DFT results

crystal	space group	functional	bulk modulus [GPa]
La12Cr5C15 (lanthanum chromium carbide)	P-62m	r2SCAN	100